Within rev-vdW-DF2, the band of the bend of OH bonded to Si (one mode per cell) at the reacting site after the step O-H* + O-Hf(NEtMe)3* → (O)2Hf(NEtMe)2* + HNEtMe (earlier: Hf(NEtMe)4 binds at O-H and loses NEtMe as HNEtMe) on a-SiO2 surface at a coverage of 4.1 OH/nm² (computational cell 1.5 nm² in area) (remark: such values missed their lab check in r2SCAN+rVV10; one small patch, and a learned potential made the glass; the product may have lower forms) is found to have a harmonic normal-mode frequency of 922 cm^-1.
Within HSE06 ΔSCF on r2SCAN geometries, Sb on Si's site next to interstitial C in diamond cubic Si in Fd-3m (charge -1, atom: C with 3 Si at 1.77 to 1.79 Å, part of the defect) (remark: such values missed their lab check; one k-point can split like atoms by about 0.3 eV) is found to have a C 1s core-level binding energy shift relative to substitutional C on the Si site in charge state 0 of -3.11 eV.
Within LAK on r2SCAN geometries, a Ga atom (bonded to 4 O; 2.92 Å from the defect) at interstitial H (charge +1; as a hydroxyl; nearest metals Zn at 2.5 Å, Zn at 2.6 Å, In at 2.7 Å, In at 2.8 Å and Ga at 2.9 Å) in amorphous oxide with a metal composition of In:Ga:Zn = 1:1:2 (remark: such values missed their lab check; a learned potential made the glass; includes a lasting rearrangement of the glass) is found to have a ⁷¹Ga quadrupolar coupling constant C_Q of 18.7 MHz.
Within LDA on r2SCAN+rVV10 geometries, a slab model of the orthorhombic Pca21 HfO2 (011) surface (free-standing, 8 cation layers) (polar c axis, F⁻ adsorption on the positive face and H⁺ adsorption on the negative face, 1 of each per 37 Å² surface cell) (remark: not checked against measurements; sensitive to the arrangement of H) is found to have a vacuum level difference between the polar faces (positive minus negative) of 2.38 eV.
Within rev-vdW-DF2, the reaction Al(CH3)(Cp)* → Al(Cp)* + CH3* on Al/Co-terminated CoAl(110) (remark: this method puts whole depositions too far uphill) is found to have a reaction energy with each species adsorbed separately of 0.29 eV.
A Si dangling bond (backed by three Si, a centre of the Pb family) with added H near the interface of SiO2 layer on Si0.75Ge0.25(110) strained to match silicon in-plane (at a depth of 1.0 Å in the Si0.75Ge0.25 from interface 1) was studied in HSE06 (remark: one site in one model; a lower structure may be missing; this method missed its lab check), where its defect passivation energy with a reservoir of H2 molecules and a mid-gap Fermi level in Si0.75Ge0.25 (negative for an exothermic reaction) equals -1.17 eV.
Within r2SCAN, an Al-on-Cu antisite (Al_Cu) in Cu3Al in Pmmn, no. 59 (Cu 2b site, a < b) is found to have a ΔV_rel, 192-site supercell of 4.0 Å³, a d_min(defect–Cu) of 2.52 Å and an off-center displacement of the Al defect atom of 0.09 Å.
the N_O substitution in the Mo(110)/amorphous Al2O3/Mo(110) sandwich containing 6.2 extra O per nm² (within the amorphous Al2O3 layer, d = 9.0 Å from the electrode's outermost plane, interface 1, 3 Al neighbours, 8.9×10¹³ cm^-2) was studied in LAK (remark: one site in one model), where its formal charge state of the defect at the electrode's E_F equals -1 e, its number of electrons transferred from the defect to the electrode (Bader) equals -0.46 and its Bader charge of the N atom equals -2.43 e.
An O atom (neighbours Ga at 1.92 Å (which has 5 O), In at 2.02 Å (5 O), In at 2.03 Å (6 O); 3.75 Å from the defect) at an O vacancy (charge 0; the missing O was bonded to 2 In, 1 Ga and 1 Zn; nearest metals Zn at 1.4 Å, In at 2.3 Å, In at 2.4 Å, Ga at 2.4 Å and Zn at 3.5 Å) in amorphous oxide with a metal composition of In:Ga:Zn = 2:1:1 (broadening = 1 eV, energy calibrated to expt. ZnO peak) was studied in LAK with a full core hole on r2SCAN geometries (remark: not checked against measurements; a learned potential made the glass; it may ionize in a larger cell), where its O K-edge XANES peak height (absolute cross section, peak 1 of 4) equals 0.81 Mb, its σ_abs at O K-edge peak 2 of 4 equals 0.75 Mb, its O K-edge absorption cross section at the 3rd of 4 peaks equals 0.45 Mb and its σ_peak (O K-edge, peak 4 of 4) equals 0.41 Mb.
the gas-phase dissociative electron attachment e⁻ + BF(NH2)2 → B(NH2)2⁻ + F was studied in CCSD(T)//ωB97X-D3(BJ) (remark: not checked against measurements), where its 0 K thermochemical limit for the reaction equals 7.07 eV.
Within scalar-relativistic ωB97M-V, the H–Sc pair (neutral atoms, isolated) (for the lowest-energy unrestricted determinant found) (remark: unlike r2SCAN's) is found to have a 2M_S at R = 0.3 Å of 0.00, a 2M_S at R = 0.35 Å of 0.00 and a 2M_S at R = 1.4 Å of 0.00.
Within rev-vdW-DF2//r2SCAN+rVV10, the etch step (*N)3Si(NH2) + HF(g) + H2O(g) → (*N)3SiF + H2O(g) + NH3(g) (HF replacing NH2, with H2O as the proton's relay) on a-Si3N4 with 4.3 NH2/nm² and 4.3 NH/nm² (at the silicon atom originally bound to nitrogen at 1.72, 1.75, 1.77 and 1.77 Å, with the 1.72 Å bond being cleaved, 1.16 nm² slab model) (remark: r2SCAN+rVV10 missed its lab check on barriers; a barrierless path may exist; a higher saddle may lie on the way; its edge-sharing tetrahedra may be unusually reactive; one patch of a glass that a learned potential made; one site of one small amorphous model; the saddle covers only a later part of the step; the surface is metastable, as it has a lower form) is found to have an activation barrier relative to the adsorbed reactants of 0.94 eV, a ΔE‡ measured from the separated reactants of -0.64 eV and an overall energy barrier (largest increase from any state to a subsequent one, including desorption) of 0.94 eV.